Computed values

compound  space group  theory  result
Ga3PAsSb  P3m1  DFT-LDA  lattice parameter a 4.024 Å; lattice parameter c 9.884 Å
PbClI  #62  GGA-PBE  lattice parameter a 8.697 Å; lattice parameter b 4.408 Å; lattice parameter c 11.27 Å